Computed values

When the (11-20) ZnHfN2 surface (P3m1) (6.5 Å thick layer) is calculated with HSE12, the electron affinity (EA) is 1.73 eV.

We ran r2SCAN+D3(BJ)-ATM on the (100) Sr3Ga4 surface (Immm) (10.7 Å thick layer) and found that its E_vac − EF is 3.01 eV.

We ran GAM on TaMo3Rh2Co2 (Fmm2) and found that its near-Fermi-level density of states (DOS, window half-width ≈ 0.4 eV) is 0.915 states/eV per atom and its energy relative to the composition-weighted average of Mo2RhCo and Ta2RhCo in their Pmmm forms is -4.770 meV/atom.

We ran MACE-MPA-0 (machine-learned potential) on the (100) CaPd4Bi2 surface (P4_2/mnm) (8.0 Å thick layer) and found that its surface energy is 0.69 J m⁻².

We ran r2SCAN+SOC on a H_i^0 center in Sc4AuSe3 (P2/c) (32-atom supercell) and found that its near-Fermi-level density of states (DOS, window half-width ≈ 0.4 eV) is 0.496 states/eV per atom.

When ScTaO4 (Pmn21) is calculated with GGA-PBEsol, the average volume per atom is 19.3 A^3/atom.

When HfTiN2O (I4mm) is calculated with DD-r2SCANH, the computed maximum gap around the Fermi energy is 2.336 eV and the computed gap between the highest occupied and lowest unoccupied levels is 2.336 eV.

When the (11-20) CaAg2Ga surface (R-3m) (11.3 Å thick layer) is calculated with HSE06 hybrid DFT (remark: doubtful: it includes the strain energy of another functional's geometry), the surface energy is 0.91 J m⁻².

We ran PET-OMat-S (machine-learned potential) on MgSc5CuNi5 (Cm) and found that its ΔEf is -0.42 eV per atom.

We ran vdW-DF3-opt1 on the (100) surface of In3GaAlSb5 (Imm2) (9.0 Å film) and found that its ionisation energy is 4.72 eV.

We ran GGA-PBEsol on an As_Bi center in In2PBi (I-42d) (site fraction 1/8) (remark: doubtful: the k-points may have missed a band edge, or a crossing of bands) and found that its computed gap between the highest occupied and lowest unoccupied levels is 0.000 eV.

When a neutral Zn vacancy in RhZnSb (F-43m) (24-atom cell) is calculated with GGA-PBEsol, the near-Fermi-level density of states (DOS, window half-width ≈ 0.4 eV) is 0.553 states/eV per atom.